Calculated properties

Crystal, System, Functional, Remark, Apparent barrier (transition state vs. separated reactants) [eV], Reaction barrier from the adsorbed state [eV], "Shift of the transition-state energy by the inhibitor, inhibited less uninhibited surface, each at its best site [eV]"
amorphous HfO2 with 6.7 OH per nm², "reaction Hf(NMe2)4 → HfC8H24N4(H)* (in which the surface's O-H bond parts, with what it took from the surface in brackets; Hf(NMe2)4 = tetrakis(dimethylamido)hafnium) at a full inhibitor layer of 3-hexyne (bound by hexyne + H* → C6H11*; 2.5 per nm²), less one molecule per cell,, 1.19 nm² cell", HSE06-D3(BJ)//r2SCAN+rVV10, not checked against measurements; an unconfirmed saddle; one patch of a glass that a learned potential made, -1.08, 0.09, 1.40